Computed values

With r2SCAN+rVV10, we obtain for the band of the rock of NH2 bonded to Si (the 2nd highest in wavenumber of 3 such; one mode per cell) at the reacting site after the step N-H* + Hf(NMe2)4 → N-Hf(NMe2)3* + HNMe2 on β-Si3N4(0001) with 6.0 NH2/nm² and 6.0 NH/nm² (1.5 nm² surface cell) (remark: such values missed their lab check in r2SCAN+rVV10; the product may have lower forms; less sure, as it couples to atoms that were held) a harm. freq. of 857 cm⁻¹ and a harmonic frequency of the deuterated isotopologue (D replacing H) of 652 cm⁻¹.

With PBEsol at r2SCAN's lattice, we obtain for Hf_{Al}–O_{i} in α-Al2O3 [R-3c, rhombohedral] (charge +1, C1 symmetry, local vibrational mode: the highest of 2, mainly a stretch of O-O) (remark: its lab check passed, but had no case like this) a harm. freq. of 1055 cm⁻¹.

With PBEsol, we obtain for the band of the rock of CH3 bonded to Si (mixed with the wag of SiH2 bonded to C and Ge; the higher in wavenumber of 2 such; 2 modes per cell) at the reacting site after the step SiH3CH3(g) → SiH2CH3* + H* (at the two atoms of one dimer (bare Ge and bare Ge)) on Si(001)-(2×1) slab with the remaining surface sites passivated by hydrogen (2.4 nm² surface cell) (remark: the product may have lower forms) a mean harmonic wavenumber weighted by IR intensity of 822 cm⁻¹.

With ωB97X-D3(BJ), we obtain for gaseous InF2⁺ (singlet, cation of: indium difluoride) a harmonic frequency 1 of 4 (lowest to highest) of 144 cm⁻¹, a harmonic frequency 2 of 4 (lowest to highest) of 147 cm⁻¹, a harmonic frequency 3 of 4 (lowest to highest) of 666 cm⁻¹ and a harmonic frequency 4 of 4 (lowest to highest) of 788 cm⁻¹.

With HSE06 at r2SCAN's lattice, we obtain for Ga_{In}–O_{i} in c-In2O3 (charge +2, C1 symmetry, local vibrational mode: the highest of 2) (remark: its lab check passed, but had no case like this) a harm. freq. of 1012 cm⁻¹.

Calculations on the band of the Al-Cl stretch of Cl bonded to Al (one mode per cell) at the reacting site after the step AlCl3 → AlCl2* + Cl* on pristine Ru(0001) (1.0 nm² surface cell) with r2SCAN+rVV10 (remark: such values missed their lab check in r2SCAN+rVV10; the product may have lower forms) yield a harm. freq. of 551 cm⁻¹.

With r2SCAN, we obtain for Si on Hf's site next to interstitial H in HfO2 [Pca21] (charge -1, C1 symmetry, local vibrational mode: the 3rd highest of 6, a bend or wag of H across its bond to Si) a harm. freq. of 951 cm⁻¹, a harmonic LVM frequency ω with ³⁰Si instead of ²⁸Si as the defect Si atom of 949 cm⁻¹ and a harmonic frequency ω with an O atom 1.64 Å away from the defect's Si labeled as ¹⁸O instead of ¹⁶O of 937 cm⁻¹.

With rev-vdW-DF2, we obtain for the band of the scissor of CH2 bonded to C and N (mixed with the antisymmetric deformation of CH3 bonded to N; antisymmetric deformation of CH3 bonded to C; the lower in wavenumber of 2 such; one mode per cell) at the reacting site after the step O-H* + Hf(NEtMe)4 → O-Hf(NEtMe)3* + HNEtMe on a-SiO2 surface at a coverage of 4.1 OH/nm² (1.5 nm² surface cell) (remark: such values missed their lab check in r2SCAN+rVV10; one small patch, and a learned potential made the glass; the product may have lower forms) a harm. freq. of 1420 cm⁻¹.

With HSE06 at r2SCAN's lattice, we obtain for Li_{Zn}–Si_{Ga} in monoclinic GaInO4Zn [P2/m, monoclinic] (Ga and Zn ordered in rows, charge 0, C1 symmetry, local vibrational mode: the 3rd highest of 4, mostly of atoms other than the defect's Si) (remark: its lab check passed, but had no case like this) a harm. freq. of 813 cm⁻¹.

With PBEsol at r2SCAN's lattice, we obtain for H_{i} in cubic C [Fd-3m, cubic] (charge -1, D3d symmetry, local vibrational mode: the 2nd highest of 2, a bend or wag of H across its bonds to C and C, 2-fold degenerate) a harm. freq. of 1414 cm⁻¹.

Calculations on the band of the Al-N stretch of NH2 bonded to Al and Mo (mixed with the rock of NH2 bonded to Al and Mo; wag of NH2 bonded to Al; one mode per cell) at the reacting site after the step N-H* + MoO2Cl2 → N-MoO2Cl* + HCl on AlN(10-10) surface with each top-layer Al capped by one NH2 and each top-layer N by one H (0.9 nm² surface cell) with rev-vdW-DF2 (remark: the product may have lower forms) yield a harm. freq. of 647 cm⁻¹.

Calculations on Al on Si's site next to interstitial O in 4H-SiC [P63mc] (4H polytype, charge -1, Cs symmetry, local vibrational mode: the only one, an asymmetric C-O-Si stretch) with r2SCAN yield a harm. freq. of 1250 cm⁻¹, an ω_harm (¹⁶O→¹⁸O at defect O) of 1205 cm⁻¹ and a wavenumber ν̃ in the harmonic approximation (C-13 rather than C-12 at a site 1.42 Å away from the defect's O) of 1238 cm⁻¹.

Calculations on gaseous AsO2Cl⁺ (doublet, cation of: chlorodioxoarsenic) with ωB97X-D3(BJ) yield a harmonic frequency 1 of 6 (lowest to highest) of 182 cm⁻¹, a harmonic frequency 2 of 6 (lowest to highest) of 204 cm⁻¹, a harmonic frequency 3 of 6 (lowest to highest) of 231 cm⁻¹, a harmonic frequency 4 of 6 (lowest to highest) of 522 cm⁻¹, a harmonic frequency 5 of 6 (lowest to highest) of 779 cm⁻¹ and a harmonic frequency 6 of 6 (lowest to highest) of 1110 cm⁻¹.

Calculations on gaseous HfOBr (name: bromooxohafnium) with ωB97X-D3(BJ) yield a harmonic frequency 1 of 3 (lowest to highest) of 143 cm⁻¹, a harmonic frequency 2 of 3 (lowest to highest) of 263 cm⁻¹ and a harmonic frequency 3 of 3 (lowest to highest) of 976 cm⁻¹.

With r2SCAN, we obtain for H_{i} in monoclinic O2Zr [P2_1/c, monoclinic] (charge -1, C1 symmetry, local vibrational mode: the highest of 3) a harm. freq. of 1446 cm⁻¹ and a wavenumber ν̃ in the harmonic approximation for ²H on the defect's H site of 1038 cm⁻¹.

With r2SCAN, we obtain for H_{i} in Ge-I (at the measured lattice, charge +1, D3d symmetry, local vibrational mode: the highest of 2, an asymmetric Ge-H-Ge stretch) (remark: rough, as the stretch pulls hard on its neighbours) a harm. freq. of 1948 cm⁻¹, a harmonic mode frequency ω (64-site supercell, Brillouin zone sampled at one point) of 1939 cm⁻¹ and a wavenumber ν̃ in the harmonic approximation for ²H on the defect's H site of 1381 cm⁻¹.

With ωB97X-D3(BJ), we obtain for gaseous ReOCl2⁻ (singlet, anion of: dichlorooxorhenium) a harmonic frequency 1 of 6 (lowest to highest) of 87 cm⁻¹, a harmonic frequency 2 of 6 (lowest to highest) of 158 cm⁻¹, a harmonic frequency 3 of 6 (lowest to highest) of 167 cm⁻¹, a harmonic frequency 4 of 6 (lowest to highest) of 354 cm⁻¹, a harmonic frequency 5 of 6 (lowest to highest) of 357 cm⁻¹ and a harmonic frequency 6 of 6 (lowest to highest) of 1014 cm⁻¹.

Calculations on gaseous TeOF⁺ (singlet, cation of: fluorooxotellurium) with ωB97X-D3(BJ) yield a harmonic frequency 1 of 3 (lowest to highest) of 272 cm⁻¹, a harmonic frequency 2 of 3 (lowest to highest) of 739 cm⁻¹ and a harmonic frequency 3 of 3 (lowest to highest) of 1029 cm⁻¹.

Calculations on gaseous N2F2⁻ (doublet, in loosely held pieces, anion of: difluorodiazene) with ωB97X-D3(BJ) yield a harmonic frequency 1 of 6 (lowest to highest) of 84 cm⁻¹, a harmonic frequency 2 of 6 (lowest to highest) of 115 cm⁻¹, a harmonic frequency 3 of 6 (lowest to highest) of 117 cm⁻¹, a harmonic frequency 4 of 6 (lowest to highest) of 297 cm⁻¹, a harmonic frequency 5 of 6 (lowest to highest) of 315 cm⁻¹ and a harmonic frequency 6 of 6 (lowest to highest) of 2329 cm⁻¹.

With ωB97X-D3(BJ), we obtain for gaseous YOF (name: fluorooxoyttrium) a harmonic frequency 1 of 3 (lowest to highest) of 172 cm⁻¹, a harmonic frequency 2 of 3 (lowest to highest) of 541 cm⁻¹ and a harmonic frequency 3 of 3 (lowest to highest) of 869 cm⁻¹.

With ωB97X-D3(BJ), we obtain for gaseous Y(NH2) (name: amidoyttrium) a harmonic frequency 1 of 6 (lowest to highest) of 340 cm⁻¹, a harmonic frequency 2 of 6 (lowest to highest) of 470 cm⁻¹, a harmonic frequency 3 of 6 (lowest to highest) of 605 cm⁻¹, a harmonic frequency 4 of 6 (lowest to highest) of 1532 cm⁻¹, a harmonic frequency 5 of 6 (lowest to highest) of 3529 cm⁻¹ and a harmonic frequency 6 of 6 (lowest to highest) of 3620 cm⁻¹.

Calculations on the band of the Ga-F stretch of F bonded to Ga (4 modes per cell) on fluorinated β-Ga2O3(010), with 2.9 terminal F and 8.7 bridging F per nm² (1.4 nm² surface cell) with PBEsol (remark: such values missed their lab check in r2SCAN+rVV10) yield a mean harmonic wavenumber weighted by IR intensity of 669 cm⁻¹.

With ωB97X-D3(BJ), we obtain for gaseous MoS2⁺ (doublet, cation of: molybdenum disulfide) a harmonic frequency 1 of 3 (lowest to highest) of 226 cm⁻¹, a harmonic frequency 2 of 3 (lowest to highest) of 610 cm⁻¹ and a harmonic frequency 3 of 3 (lowest to highest) of 625 cm⁻¹.

With PBEsol at r2SCAN's lattice, we obtain for Si_{Hf}–H_{i} in hafnon (HfO4Si) (charge +1, C1 symmetry, local vibrational mode: the highest of 3, mainly a stretch of O-H) (remark: rough, as the stretch pulls hard on its neighbours) a harm. freq. of 2643 cm⁻¹.